Simulation summary

* thermal ALD of HfSi on Si-terminated HfSi(210) (axes b < c < a) from Hf(CH3)2Cp2, then Si2Cl6, then H2, doses: 10 Pa for 2 s then 100 Pa for 10 s then 100 Pa for 10 s, with 5 s purges: a mean-field microkinetic model on r2SCAN+rVV10//rev-vdW-DF2 (worse than guessing on published processes) (remark: this model missed its lab check; the model has no sink for the precursor's carbon, so any that stays limits growth; some by-products' volatility is assumed; no growth of HfSi, with solid SiC favoured; that may be false, as this functional puts deposition too far uphill; not yet steady) net growth per cycle (GPC) of Hf at 200 °C 0.00 atoms/nm², net growth per cycle (GPC) of Si at 200 °C 0.00 atoms/nm², net growth per cycle (GPC) of Hf at 300 °C 0.00 atoms/nm², net growth per cycle (GPC) of Si at 300 °C 0.0072 atoms/nm²